LAK on r2SCAN geometries predicts that an O atom (bonded to 1 In and 2 Ga; 2.78 Å from the defect) at an O vacancy holding two H (charge 0; as two H on metals; the missing O was bonded to 3 In and 1 Ga; nearest metals Ga at 1.9 Å, In at 2.3 Å, In at 2.4 Å, In at 2.8 Å and In at 3.6 Å) in low-density amorphous structure of InGaZnO4 at 5.53 grams per cubic centimetre (remark: such values missed their lab check; a learned potential made the glass; includes a lasting rearrangement of the glass) has a ¹⁷O quadrupole coupling C_Q (eQV_zz/h) of 5.18 MHz.